DFT results

## Hf5VC6 in C2/m
r2SCAN meta-GGA results
bulk modulus K: 251 GPa

## ZnGa2SnP4 in I-42m
r2SCAN meta-GGA results
bulk modulus K: 80 GPa

## Ag2ZnSiTe4 in I-42m
r2SCAN+rVV10 results
bulk modulus K: 50 GPa

## Li2Ba4SrGa2P4H2S2 in Imm2
r2SCAN meta-GGA results
bulk modulus K: 50 GPa